cubic perovskite cesium magnesium fluoride | HSE | ion-clamped dielectric constant 2.33 | refraction index 1.53 | optical birefringence 0.000 | electronic zero-frequency reflectivity R(0) 0.043 | electronic part of the polarisability (α_el) 5.41 Å³ per formula unit
SrIrTeO6 (P312) | HSE | ion-clamped dielectric constant 4.01 | refraction index 2.00 | optical birefringence 0.411 | electronic zero-frequency reflectivity R(0) 0.111 | electronic part of the polarisability (α_el) 15.3 Å³ per formula unit
NiCrO(PO4) (C2/c) | r²SCAN+U and HSE06 | ion-clamped dielectric constant 3.66 | ε_ion 3.99 | refraction index 1.91 | optical birefringence 0.081 | electronic zero-frequency reflectivity R(0) 0.098 | electronic part of the polarisability (α_el) 9.59 Å³ per formula unit
AgGaTeSe (I212121) | r²SCAN and r²SCAN+rVV10 | ion-clamped dielectric constant 8.82 | ε_ion 2.61 | refraction index 2.97 | optical birefringence 0.008 | electronic zero-frequency reflectivity R(0) 0.246 | electronic part of the polarisability (α_el) 18.8 Å³ per formula unit
SrLa2Te4 (I-42d) | r²SCAN and r²SCAN+rVV10 | ion-clamped dielectric constant 9.28 | ε_ion 9.89 | refraction index 3.05 | optical birefringence 0.025 | electronic zero-frequency reflectivity R(0) 0.256 | electronic part of the polarisability (α_el) 40.5 Å³ per formula unit
AgZnF5 (P-1) | HSE | ion-clamped dielectric constant 3.41 | refraction index 1.85 | optical birefringence 0.491 | electronic zero-frequency reflectivity R(0) 0.088 | electronic part of the polarisability (α_el) 10.1 Å³ per formula unit
RbSm(CO3)2 (C2/c) | HSE | ion-clamped dielectric constant 2.62 | refraction index 1.62 | optical birefringence 0.104 | electronic zero-frequency reflectivity R(0) 0.056 | electronic part of the polarisability (α_el) 11.8 Å³ per formula unit
CuTiO3 (P-1) | r²SCAN and HSE06 | ion-clamped dielectric constant 5.16 | ε_ion 17.2 | refraction index 2.27 | optical birefringence 0.284 | electronic zero-frequency reflectivity R(0) 0.151 | electronic part of the polarisability (α_el) 7.30 Å³ per formula unit
Ga3Al2P3S3 (Pmm2) | r²SCAN | ion-clamped dielectric constant 6.55 | ε_ion 2.64 | refraction index 2.56 | optical birefringence 0.117 | electronic zero-frequency reflectivity R(0) 0.192 | electronic part of the polarisability (α_el) 36.1 Å³ per formula unit
LiLa2HO3 (Immm) | HSE | ion-clamped dielectric constant 4.66 | refraction index 2.16 | optical birefringence 0.112 | electronic zero-frequency reflectivity R(0) 0.135 | electronic part of the polarisability (α_el) 11.4 Å³ per formula unit
Ba2Ag2SeSF2 (P4mm) | r²SCAN | ion-clamped dielectric constant 4.88 | ε_ion 10.0 | refraction index 2.21 | optical birefringence 0.252 | electronic zero-frequency reflectivity R(0) 0.142 | electronic part of the polarisability (α_el) 23.5 Å³ per formula unit
Cs2NaMnF6 (C2/m) | r²SCAN+U and HSE06 | ion-clamped dielectric constant 2.26 | ε_ion 4.22 | refraction index 1.50 | optical birefringence 0.023 | electronic zero-frequency reflectivity R(0) 0.040 | electronic part of the polarisability (α_el) 12.1 Å³ per formula unit
Ba4Bi2O (I4/mmm) | HSE | ion-clamped dielectric constant 8.61 | refraction index 2.93 | optical birefringence 0.141 | electronic zero-frequency reflectivity R(0) 0.242 | electronic part of the polarisability (α_el) 44.2 Å³ per formula unit
Ba3Sr4(BO3)3F5 (P63mc) | r²SCAN (remark: has imaginary modes) | ion-clamped dielectric constant 2.85 | refraction index 1.69 | optical birefringence 0.034 | electronic zero-frequency reflectivity R(0) 0.066 | electronic part of the polarisability (α_el) 32.0 Å³ per formula unit | max. polar LO freq. 1321 cm-1
Ag2CuPS4 (I-4) | HSE | ion-clamped dielectric constant 6.35 | refraction index 2.52 | optical birefringence 0.040 | electronic zero-frequency reflectivity R(0) 0.186 | electronic part of the polarisability (α_el) 24.4 Å³ per formula unit
LiErSe2 (R-3m) | r²SCAN | ion-clamped dielectric constant 6.03 | ε_ion 12.6 | refraction index 2.45 | optical birefringence 0.227 | electronic zero-frequency reflectivity R(0) 0.177 | electronic part of the polarisability (α_el) 13.5 Å³ per formula unit
Ba2RuO5 (I4mm) | r²SCAN | ion-clamped dielectric constant 4.29 | ε_ion 6.83 | refraction index 2.07 | optical birefringence 0.087 | electronic zero-frequency reflectivity R(0) 0.121 | electronic part of the polarisability (α_el) 17.4 Å³ per formula unit
AgV3O8 (P2_1/m) | r²SCAN (remark: has imaginary modes) | ion-clamped dielectric constant 6.14 | refraction index 2.48 | optical birefringence 0.438 | electronic zero-frequency reflectivity R(0) 0.181 | electronic part of the polarisability (α_el) 22.5 Å³ per formula unit | max. polar LO freq. 1018 cm-1
MnCr2Se2S2 (F-43m) | r²SCAN and HSE06 | ion-clamped dielectric constant 8.12 | ε_ion 2.59 | refraction index 2.85 | optical birefringence 0.000 | electronic zero-frequency reflectivity R(0) 0.231 | electronic part of the polarisability (α_el) 23.5 Å³ per formula unit
BaMo2(P2O7)2 (C2/c) | r²SCAN+U and HSE06 | ion-clamped dielectric constant 2.96 | ε_ion 6.39 | refraction index 1.72 | optical birefringence 0.030 | electronic zero-frequency reflectivity R(0) 0.070 | electronic part of the polarisability (α_el) 26.3 Å³ per formula unit
I2O5 (P21/c) | r²SCAN | ion-clamped dielectric constant 4.63 | ε_ion 25.6 | refraction index 2.15 | optical birefringence 0.392 | electronic zero-frequency reflectivity R(0) 0.133 | electronic part of the polarisability (α_el) 14.4 Å³ per formula unit
Ag3NbTe4 (P-43m) | HSE | ion-clamped dielectric constant 6.70 | refraction index 2.59 | optical birefringence 0.000 | electronic zero-frequency reflectivity R(0) 0.196 | electronic part of the polarisability (α_el) 39.8 Å³ per formula unit
Mg2CrF6 (P4_2/mnm) | r²SCAN+U and HSE06 (remark: has imaginary modes) | ion-clamped dielectric constant 2.08 | refraction index 1.44 | optical birefringence 0.014 | electronic zero-frequency reflectivity R(0) 0.033 | electronic part of the polarisability (α_el) 6.50 Å³ per formula unit | max. polar LO freq. 609 cm-1
ZnTeF6 (R-3) | HSE | ion-clamped dielectric constant 2.63 | refraction index 1.62 | optical birefringence 0.018 | electronic zero-frequency reflectivity R(0) 0.056 | electronic part of the polarisability (α_el) 9.66 Å³ per formula unit